Simulation summary

r2SCAN with HSE06 band edges predicts that the Ca_{La} defect in NbMg2LaN4 (Pmn21, No. 31) (growth conditions giving the lowest defect formation energy) (remark: further charges may be stable) has an E_f(q = 0, EF = E_VBM) of 2.06 eV and an E_f(q = -1, EF = E_VBM) of 2.46 eV.